Computed values

tetragonal Hf$_2$ScGe$_2$ (P4/mbm) by DFT (r2SCAN) → m(Sc) 0.17 Bohr magnetons, m(Hf) 0.11 Bohr magnetons
V6PdAs (Pm-3) by DFT (r2SCAN) → m(V) 0.35 Bohr magnetons, m(Pd) 0.17 Bohr magnetons
monoclinic Fe$_3$MnAs$_4$ (Pm) by DFT (r2SCAN) → m(Mn) 3.20 Bohr magnetons
VFe5Si4 (P4/mmm) by DFT (r2SCAN) → m(V) 0.43 Bohr magnetons
cubic Cr$_2$WTi (Fm-3m) by DFT (r2SCAN) → m(Ti) -0.20 Bohr magnetons, m(W) -0.48 Bohr magnetons, m(Cr) 1.25 Bohr magnetons
Li3RhNp2Se6 (C2/m) by DFT (r2SCAN) → m(Rh) 0.13 Bohr magnetons, m(Np) 3.67 Bohr magnetons
cubic MoP$_2$O$_7$ (Pa-3) by r2SCAN+U → m(Mo) 1.14 Bohr magnetons
orthorhombic Eu$_2$NaO$_3$ (Immm) by DFT (r2SCAN) → m(Eu) 6.34 Bohr magnetons
trigonal PtCdSbO$_6$ (P-31c) by DFT (r2SCAN) → m(Pt) 0.27 Bohr magnetons, m(O) 0.10 Bohr magnetons
CaMg30FeO32 (P4/mmm) by r2SCAN+U → m(Fe) 3.37 Bohr magnetons
monoclinic V$_3$Te$_4$Se$_2$ (C2/m) by r2SCAN+rVV10 → m(Se) -0.13 Bohr magnetons
Sc12ZnIn3 (P4/mmm) by DFT (r2SCAN) → m(Zn) -0.05 Bohr magnetons